Calculated properties

optB88-vdW gives Sn2MoSc3N2 (P3m1) a DOS within ~0.2 eV of E_F of 0.353 states/eV per atom.
DFT (PBEsol) predicts that CuGeSbTe (R3m) has an E_form of 0.01 eV per atom.
HSE06 hybrid DFT gives PdPtTa2 (Cmmm) an atomic volume of 16.0 Å3/atom.
PET-OMat-S+D3(BJ) (machine-learned potential) gives InN (F-43m) (+1.6% biaxial strain in the (001) plane, other dimensions held) a lowest ω_opt(Γ) (< 0 if imaginary) of 423.6 cm-1.
evGW@r²SCAN predicts that ZnSrSi2N4 (I-4) has a computed E_g^dir of 3.792 eV.
PET-OMat-S (machine-learned potential) gives SnPd5 (C2/m) a bulk modulus K of 153 GPa.
r²SCAN+SOC gives Ga6PSb5 (P3m1) (remark: doubtful: it includes the strain energy of another functional's geometry) an E_form of -0.22 eV per atom.
OFR2 predicts that B3As2Sb (I-4m2) ((001) in-plane biaxial strain of +1%) has an atomic volume of 15.4 Å3/atom.
WC predicts that FeCsF6 (R-3m) has an E_form of -2.29 eV per atom.
DFT-LDA gives Al3P2As (I-4m2) ((001) in-plane biaxial strain of +1.5%) an atomic volume of 21.2 Å3/atom.
DFT (PBEsol) gives Ga2Li2S3Se (C2) a transverse sound velocity v_t of the polycrystalline aggregate of 2.480 km s⁻¹ and a θ_D from elastic constants of 301.4 K.
PBEsol+D3 gives BeZn3TeS3 (Cm) an electron band mass of 0.20 m₀.
DFT (PBEsol) predicts that VTiN (P4/mmm) has a bulk modulus K of 245 GPa.
SevenNet-l3i5 (machine-learned potential) gives GaAuZr (F-43m) (ε_[001] = -0.75%, uniaxial) an atomic volume of 21.2 Å3/atom.
N12 predicts that HfNi2Si2 (I4/mmm) has a DOS within ~0.2 eV of E_F of 0.487 states/eV per atom.
r2SCAN meta-GGA gives TaCrBa2SO5 (I4mm) (remark: not the ground state) a magnetic moment per atom of 0.30 μ_B/atom.